First-principles data

Task: estimate the transition-state theory on ωB97M-V//r²SCAN+rVV10 result for B2H6 adsorbed on Si0.5Ge0.5(100)-(2×1), with one Cl on each dimer atom (1.22 nm² cell) (remark: not checked against measurements; one random arrangement of the alloy).
Answer: log10 of the rate constant of molecular desorption in s⁻¹ (150 °C) 12.8

Task: estimate the DFT-r2SCAN result for polar orthorhombic Hf₀.₅Zr₀.₅O₂ with Ti substituting for 3.12% of the cations (fully relaxed Zr₁₆Hf₁₅TiO₆₄ supercell, one special quasi-random structure) (remark: not checked against measurements).
Answer: lattice constant a 5.266 Å, lattice constant b 5.041 Å and lattice constant c 5.072 Å

Task: estimate the r²SCAN with semicore states result for an O atom (bonded to 1 In and 2 Ga at 1.89 to 2.13 Å) in amorphous InGaZnO₄ (quenched, defect-free, sample ID 6) (remark: such values missed their lab check; a learned potential made the glass).
Answer: quadrupole coupling C_Q of ¹⁷O -4.02 MHz

Q: What does PBEsol ΔSCF on r²SCAN+rVV10 geometries give for a Cl atom (bonded to Si of the surface; one of 2 alike) of reacted WCl5 (split into Cl2W (on Co and Si), 2 × Cl (on Si) and Cl (on Co and Si)) on adsorbate-free (111) surface of CoSi₂ with Si/Co/Si as its top three atomic layers (surface coverage 0.91 nm⁻²) (remark: its lab check passed, but had no case like this; other products may be lower)?
A: The core-level Cl 2p3/2 binding energy (from the Fermi level, calibrated to one measured line) is 198.27 eV.

Task: estimate the DFT-PBEsol result for wurtzite AlN with Mg on 8.33% of the cation sites and Hf on 8.33% of the cation sites ((0001) film at -2% biaxial strain, one quasi-random Al40Mg4Hf4N48 cell) (remark: not checked against measurements).
Answer: lattice constant a 3.116 Å and lattice constant c 5.081 Å

Task: estimate the TASK result for interstitial-type H defect near the boundary of non-crystalline HfO₂ on non-crystalline In₃GaZn₂O₈ (amorphous In₃GaZn₂O₈ layer, 3.6 Å away from interface 2, bonded to 1 oxygen when the charge is +1, and to 1 gallium and 1 indium when it is -1) (remark: one site in one model; shallow levels aren't counted).
Answer: stable charge across the gap of amorphous In3GaZn2O8 1 e

Task: estimate the r²SCAN+rVV10 on rescaled rev-vdW-DF2 geometries result for subsurface N_i in ZrSi₂(021) (Si termination) (axes c < a < b, 1.6 N atoms/nm², most stable site 2.58 to 5.16 Å deep) (remark: the same calculation in rev-vdW-DF2 missed its lab check on pure metals).
Answer: absorption energy (N taken from gaseous NH3 minus 3/2 H2, negative if exothermic) 2.06 eV and energy relative to N on the surface 2.25 eV

Task: estimate the LAK on r²SCAN geometries result for an In atom (with a share of the trapped electrons; neighbours O at 2.11, 2.13 and 2.31 Å; nearest metal In at 2.95 Å; 3.27 Å from the defect) at interstitial H (charge -1; as a hydroxyl; nearest metals In at 2.4 Å, In at 2.6 Å, Zn at 2.6 Å, In at 2.6 Å and In at 3.3 Å) in amorphous mixed oxide of indium, gallium and zinc in the atomic proportions 2:1:1 (remark: such values missed their lab check, which had only other elements; a learned potential made the glass; it may ionize in a larger cell; metals trap two of the electrons, and in HSE06 such forms are almost never as stable as charge +1).
Answer: quadrupole coupling C_Q of ¹¹⁵In 298 MHz and field-gradient asymmetry η 0.60